| formula | space group | case | theory | remark | E_surf [J/m²] |
|---|---|---|---|---|---|
| Fe3Sn7 | Im-3m | (100) surface | r2SCAN | - | 0.59 |
| Ca3AlSb3 | Pnma | (001)-oriented surface | r2SCAN | - | 0.53 |
| BeSiAsP | Cc | (221) surface | r2SCAN | - | 1.16 |
| LiCaBi | F-43m | (211)-oriented surface | r2SCAN | - | 0.62 |
| BaCa2Ti2O7 | I4/mmm | (110) surface | r2SCAN | - | 1.08 |
| K2GeSe3 | P-1 | (101)-oriented surface | r2SCAN | - | 0.14 |
| Mg2Si5N8 | Cc | (10-1)-oriented surface | r2SCAN+rVV10 | may be polar | 2.54 |
| CsClO3 | R3m | (01-11) surface | r2SCAN | - | 0.20 |
| Zn5In2Te8 | P2 | (101)-oriented surface | r2SCAN+rVV10 | - | 0.46 |
| Mg2Ga | P-62c | (0001)-oriented surface | r2SCAN | - | 0.79 |
| Mn3CuAl4 | Pmmm | (112)-oriented surface | r2SCAN | - | 1.47 |
| Sc2GaAs | Cmcm | (101)-oriented surface | r2SCAN | - | 1.00 |
| MnFe4Ga | P-1 | (001) surface | r2SCAN | - | 1.97 |
| Mg5Rh6Sb | Immm | (001)-oriented surface | r2SCAN | - | 1.70 |
| SrFeSbO5 | C2/c | (100)-oriented surface | r2SCAN | - | 1.03 |
| sillenite-type Bi12TiO20 | - | (301)-oriented surface | r2SCAN | - | 0.60 |
| ZrVMo | Imma | (011)-oriented surface | r2SCAN | - | 2.52 |
| TaGe | P213 | (110) surface | r2SCAN | - | 1.84 |
| Nb6Sn5 | Immm | (011) surface | r2SCAN | - | 1.57 |
| FeCo6 | C2/m | (311)-oriented surface | r2SCAN | - | 2.50 |
| KH (potassium hydride) | Fm-3m | (210)-oriented surface | r2SCAN | - | 0.27 |
| Zr2ON2 | C2/m | (001) surface | r2SCAN | - | 1.48 |
| GdNi7O12 | Im-3 | (110)-oriented surface | r2SCAN | - | 1.79 |
| P4S10 | P-1 | (1-10) surface | r2SCAN+D4 | - | 0.09 |
| β-TeI | C2/m | (20-3) surface | r2SCAN+rVV10 | - | 0.17 |
| Rb2NaBiF6 | Fm-3m | (111)-oriented surface | r2SCAN | - | 0.39 |
| YZrFe4 | F-43m | (311)-oriented surface | r2SCAN | - | 1.90 |
| MgZr3O | Cmcm | (021) surface | r2SCAN | - | 1.56 |
| Fe3Rh | P4/mmm | (212)-oriented surface | r2SCAN | - | 2.63 |
| NiGa2 | I4/mmm | (100) surface, no spin | r2SCAN+rVV10 | - | 1.54 |
| SnI2Cl2 | C2/c | (210)-oriented surface | r2SCAN+rVV10 | - | 0.11 |
| ZrFe6Sn6 | P6/mmm | (11-20)-oriented surface | r2SCAN | - | 1.16 |